Computed values

initially bare GaAs(110), after adsorbing 6.7 HCl per nm², 1.35 nm² cell by r2SCAN+rVV10 (remark: a rebuilt layer, which a real surface needn't reach) → mean Bader charge before the modification (lifted surface As bonded to 2 H of the added atoms) -0.63 e, mean Bader charge after the modification (lifted surface As bonded to 2 H of the added atoms) 0.22 e, mean length of the intact back bonds to Ga before the modification (lifted surface As bonded to 2 H of the added atoms) 2.417 Å, mean length of the intact back bonds to Ga after the modification (lifted surface As bonded to 2 H of the added atoms) 2.447 Å